When gaseous LiF (name: lithium fluoride) is calculated with binary-encounter-Bethe (BEB) theory on G0W0 levels//ωB97X-D3(BJ) (remark: not checked against measurements), the total electron-impact ionization cross section at 12 eV is 0.0804 Å², the total electron-impact ionization cross section at 15 eV is 0.559 Å², the total electron-impact ionization cross section at 20 eV is 1.25 Å², the total electron-impact ionization cross section at 30 eV is 2.14 Å², the total electron-impact ionization cross section at 50 eV is 2.94 Å² and the total electron-impact ionization cross section at 70 eV is 3.21 Å².
When an O atom (of a hydroxyl; neighbours Ga at 2.04 Å (which has 5 O), Zn at 2.19 Å (5 O), In at 2.21 Å (7 O); H at 0.974 Å; 0.97 Å from the defect) at interstitial H (charge +1; as a hydroxyl; nearest metals Zn at 2.3 Å, Ga at 2.4 Å, In at 2.6 Å, Ga at 3.0 Å and In at 3.0 Å) in amorphous In-Ga-Zn oxide (In:Ga:Zn = 3:2:1) is calculated with LAK with a full core hole on r2SCAN geometries (remark: such values missed their lab check; a learned potential made the glass), the O K-edge absorption onset shift relative to the same atom without the defect is 1.95 eV and the shift in the center of gravity of the O K-edge absorption relative to the same atom without the defect is 0.93 eV.
When gaseous Sn(OAc) (name: (acetato)tin) is calculated with binary-encounter-Bethe (BEB) theory on G0W0 levels//ωB97X-D3(BJ) (remark: not checked against measurements), the E(σ_max) for electron-impact ionization is 72 eV.
When the gas-phase ligand exchange Ni(Me-amd)2 + SiH2Cl2 → Ni(Me-amd)Cl + SiH2ClN(C(CH3)(NCH3))(CH3) (Me-amd: N,N'-dimethylacetamidinate) is calculated with ωB97M-V//ωB97X-D3(BJ) (remark: not checked against measurements), the ΔH_r(T = 298 K) is -13.2 kJ mol⁻¹, the ΔG_r at 1 bar and 100 °C is -27.6 kJ mol⁻¹, the ΔG_r at 1 bar and 200 °C is -31.9 kJ mol⁻¹, the ΔG_r at 1 bar and 300 °C is -36.3 kJ mol⁻¹ and the ΔG_r at 1 bar and 400 °C is -40.7 kJ mol⁻¹.
When a Sb atom occupying a B lattice site in cubic boron monoarsenide (F-43m, #216) (N↑ − N↓ equivalent to 0 μB at q = +2 and 1 μB at q = +1) is calculated with HISS (remark: such barriers missed their lab check, and real ones can be far lower), the ΔE_b for e⁻ capture (Marcus), initial charge state +2 is 1.44 eV.
When an O atom (bonded to 1 In and 3 Zn; 3.44 Å from the defect) at an O vacancy holding one H (charge -1; as H on metal; the missing O was bonded to 2 In and 2 Zn; nearest metals Zn at 1.7 Å, In at 1.8 Å, Zn at 2.0 Å, In at 2.4 Å and In at 3.5 Å) in amorphous In-Ga-Zn oxide (In:Ga:Zn = 2:1:3) is calculated with r2SCAN meta-GGA (remark: not checked against measurements; a learned potential made the glass; it may ionize in a larger cell; metals trap two of the electrons, and in HSE06 such forms are almost never as stable as charge +1; without the cell's charged background, about 0.2 eV higher per unit of positive charge; with the core hole its sign may differ), the O 1s BE shift (initial state only) vs. mean O BE of the defect-free film is -0.44 eV and the change in the atom's initial-state O 1s binding energy on introducing the defect is -0.18 eV.
We ran HSE06 hybrid DFT on substitutional Se in cubic carbon (C) (Fd-3m, #227) (charge -1, spin 1/2, about Cs symmetry, nucleus: C with 4 C at 1.52 to 1.56 Å, 2.56 Å from the atom with the most spin) (remark: this charge is never the stable one; probably depends on the cell's size) and found that its ¹³C Fermi contact term a is 34.2 MHz, its b(¹³C) (where A∥ = a + 2b) is 0.53 MHz, its net spin within the atom's Voronoi cell is 0.014 electrons, its integrated s spin density inside the atomic PAW sphere is 0.004 electrons and its p-projected spin magnetization within the atom's PAW sphere is -0.002 electrons.
We ran r2SCAN meta-GGA on a W atom occupying a Hf lattice site next to a Si atom occupying a Hf lattice site in monoclinic hafnium(IV) oxide (P2_1/c, #14) (total magnetization (μB): 1 for q = -1, 2 for q = -2, metastable minimum for q = -1) (remark: may be a broken-symmetry spin state; the host also self-traps holes; such energies were too low in their lab check) and found that its vertical emission energy for radiative hole capture at charge state -2 is 2.85 eV.
We ran ωB97X-D3(BJ) on gaseous TiCl4(AsH3)⁻ (doublet, in loosely held pieces, anion of: (arsine)tetrachlorotitanium) and found that its shortest Ti–Cl distance is 2.283 Å and its interatomic distance d(Ti-As) is 4.248 Å.
When gaseous Mg(OiPr)2 (name: diisopropoxomagnesium) is calculated with ωB97X-D3(BJ), the Hirshfeld atomic charge of Mg is 0.78 e and the Hirshfeld charge on each isopropoxo ligand is -0.39 e.
When O trapped at a vacancy in hexagonal rhenium (Re) (P6_3/mmc, #194) (equilibrated vacancies, P_O2 = 1 bar, provided no compound phase forms) is calculated with r2SCAN meta-GGA (remark: not checked against measurements), the log10 of the oxygen solubility (atoms per host atom) at 100 °C is -19.8, the log10 of the oxygen solubility (atoms per host atom) at 400 °C is -13.0 and the log10 of the oxygen solubility (atoms per host atom) at 800 °C is -9.7.
We ran r2SCAN meta-GGA on a Ga interstitial in zinc-blende gallium monophosphide (total magnetization (μB): 1 for q = +2, 0 for q = +1, metastable minimum for q = +1) (remark: such values missed their lab check) and found that its E_rel (q = +2, from the q = +1 geometry) is 0.10 eV, its HR factor, q = +2, starting at the q = +1 geometry is 2.9, its effective phonon energy at charge +2, +2/+1 configuration coordinate is 32 meV, its E_rel (q = +1, from the q = +2 geometry) is 0.10 eV, its HR factor, q = +1, starting at the q = +2 geometry is 2.8 and its effective phonon energy at charge +1, +2/+1 configuration coordinate is 32 meV.